## RbGeBrI2 (Cm, monoclinic), +3.6% axial strain in the [001] direction
PBE+D3(BJ) results
CBM effective mass: 0.29 mₑ

## Ti2HfPb3O9 (Cmmm, orthorhombic)
DFT-PBE results
remark: doubtful
CBM effective mass: 0.76 mₑ

## Sn2HfSiO8 (Pmmm, orthorhombic), +2% equibiaxial strain in (001)
DFT-PBE results
CBM effective mass: 0.25 mₑ

## Zn2YLaCs2Te6 (C2/m, monoclinic), under uniaxial strain of +2% in the [001] direction, other dimensions fixed
DFT-PBE results
CBM effective mass: 0.35 mₑ

## MoWSSe3 (P3m1), +1.5% uniaxial strain along [0001]
GLLB-SC results
CBM effective mass: 0.72 mₑ

## alpha-zirconium nitride bromide, +1.6% equibiaxial strain in (001)
r2SCAN+D3(BJ) results
remark: doubtful
CBM effective mass: 0.47 mₑ

## titanium orthosilicate (TiSiO4) (Cmmm, orthorhombic)
revPBE results
CBM effective mass: 0.81 mₑ

## Zn2Na2CSe (P4mm, tetragonal)
mBJ results
CBM effective mass: 0.72 mₑ

## Zn3Cd3MgO7 (Cm, monoclinic), +0.8% axial strain in the [001] direction
revPBE+D3 results
CBM effective mass: 0.13 mₑ

## ScB3N4 (Cm, monoclinic)
DFT (r2SCAN) results
CBM effective mass: 1.12 mₑ

## AlGa2N3 (Cc, monoclinic), -2% equibiaxial strain in (001)
vdW-DF-cx results
CBM effective mass: 0.21 mₑ

## CdLi3Na3Br8 (C2/m, monoclinic), -0.75% equibiaxial strain in (100)
PW91 results
CBM effective mass: 0.39 mₑ